## a (110) superlattice of rutile TiO2 and GeO2, 2 and 2 cation planes in turn, stress-free, space group Pmma, the ideal rutile cell's axes a ≤ b
r2SCAN+rVV10 results
remark: this method missed its lab check; the soft mode is very sensitive to the pseudopotentials; undoped rutile TiO2 comes out much too soft
soft-mode frequency along the a axis: 196 cm⁻¹
b-axis soft-mode frequency: 196 cm⁻¹
soft-mode frequency along the c axis: 76 cm⁻¹
soft-mode share of the a-axis lattice permittivity: 0.19
relative weight of the soft mode in the phonon part of the permittivity (E ∥ b): 0.19
soft-mode share of the c-axis lattice permittivity: 0.65

## perovskite SrTiO3 with 1 Ce for Ti in 8 formula units, stress-free, space group R3, pseudocubic axes a ≤ b ≤ c
r2SCAN+rVV10 results
remark: this method missed its lab check; the cell is polar, so this may be a frozen ferroelectric's response; omits the quantum motion that keeps real SrTiO3 non-polar
soft-mode frequency along the a axis: 164 cm⁻¹
b-axis soft-mode frequency: 164 cm⁻¹
soft-mode frequency along the c axis: 164 cm⁻¹
soft-mode share of the a-axis lattice permittivity: 0.12
relative weight of the soft mode in the phonon part of the permittivity (E ∥ b): 0.12
soft-mode share of the c-axis lattice permittivity: 0.12

## anatase TiO₂ with 2 O replaced by N and 1 O vacancy per 8 f.u., lowest arrangement found, stress-free, space group C2/m, the ideal anatase cell's axes a ≤ b
GGA-PBEsol results
remark: the same calculation in r2SCAN+rVV10 missed its lab check
soft-mode frequency along the a axis: 277 cm⁻¹
b-axis soft-mode frequency: 49 cm⁻¹
soft-mode frequency along the c axis: 334 cm⁻¹
soft-mode share of the a-axis lattice permittivity: 0.47
relative weight of the soft mode in the phonon part of the permittivity (E ∥ b): 0.28
soft-mode share of the c-axis lattice permittivity: 0.43

## perovskite-type BaZrO₃ in which calcium replaces 2 of the barium atoms in 8 formula units, one quasi-random cell, stress-free, space group Pmm2, pseudocubic axes a ≤ b ≤ c
DFT-LDA results
remark: the same calculation in r2SCAN+rVV10 missed its lab check; the perovskite cell's tilts and polarity may come from its cation order; the cell is polar, so this may be a frozen ferroelectric's response
soft-mode frequency along the a axis: 59 cm⁻¹
b-axis soft-mode frequency: 144 cm⁻¹
soft-mode frequency along the c axis: 83 cm⁻¹
soft-mode share of the a-axis lattice permittivity: 0.25
relative weight of the soft mode in the phonon part of the permittivity (E ∥ b): 0.24
soft-mode share of the c-axis lattice permittivity: 0.19

## perovskite BaZrO3, (110) film at +2% biaxial strain, space group Ibam, pseudocubic axes a ≤ b
DFT-LDA results
remark: the same calculation in r2SCAN+rVV10 missed its lab check; r2SCAN+rVV10 missed a lab check of how strain shifts anatase's soft mode
soft-mode frequency along the a axis: 88 cm⁻¹
b-axis soft-mode frequency: 88 cm⁻¹
soft-mode frequency along the c axis: 105 cm⁻¹
soft-mode share of the a-axis lattice permittivity: 0.35
relative weight of the soft mode in the phonon part of the permittivity (E ∥ b): 0.36
soft-mode share of the c-axis lattice permittivity: 0.62

## anatase polymorph of TiO₂, (001) film strained 50% of the way to the lattice of SrRuO3, space group I41/amd, the ideal anatase cell's axes a ≤ b
DFT-LDA results
remark: the same calculation in r2SCAN+rVV10 missed its lab check; r2SCAN+rVV10 missed a lab check of how strain shifts anatase's soft mode
soft-mode frequency along the a axis: 205 cm⁻¹
b-axis soft-mode frequency: 205 cm⁻¹
soft-mode frequency along the c axis: 360 cm⁻¹
soft-mode share of the a-axis lattice permittivity: 0.89
relative weight of the soft mode in the phonon part of the permittivity (E ∥ b): 0.89
soft-mode share of the c-axis lattice permittivity: 1

## anatase-type TiO₂ with Zr occupying 5 of the Ti sites in 8 formula units, one quasi-random cell, stress-free, space group P2, the ideal anatase cell's axes a ≤ b
DFT-LDA results
remark: the same calculation in r2SCAN+rVV10 missed its lab check
soft-mode frequency along the a axis: 253 cm⁻¹
b-axis soft-mode frequency: 253 cm⁻¹
soft-mode frequency along the c axis: 319 cm⁻¹
soft-mode share of the a-axis lattice permittivity: 0.21
relative weight of the soft mode in the phonon part of the permittivity (E ∥ b): 0.21
soft-mode share of the c-axis lattice permittivity: 0.39

## anatase-type TiO₂ containing 1 oxygen vacancy and 1 Ti-site Be for every 16 formula units, lowest arrangement found, stress-free, space group P1, the ideal anatase cell's axes a ≤ b
GGA-PBEsol results
remark: the same calculation in r2SCAN+rVV10 missed its lab check; the cell is polar, so this may be a frozen ferroelectric's response
soft-mode frequency along the a axis: 222 cm⁻¹
b-axis soft-mode frequency: 245 cm⁻¹
soft-mode frequency along the c axis: 308 cm⁻¹
soft-mode share of the a-axis lattice permittivity: 0.20
relative weight of the soft mode in the phonon part of the permittivity (E ∥ b): 0.10
soft-mode share of the c-axis lattice permittivity: 0.11